cubic yttrium(III) oxide, pair made of an O vacancy and an Y vacancy (V<sub>O</sub>–V<sub>Y</sub>), charge 0, spin 1/2, on the Y site with 6 O at a mean 2.28 Å, about C1 symmetry, nucleus: O with 3 Y at 2.28 to 2.39 Å, with the most spin by HSE06 (remark: this charge is never the stable one) -> principal ¹⁷O hyperfine value (smallest in size) 84.6 MHz, principal ¹⁷O hyperfine value (middle in size) 86.0 MHz, principal ¹⁷O hyperfine value (largest in size) -298 MHz, core-polarization part of the isotropic ¹⁷O hyperfine coupling 109 MHz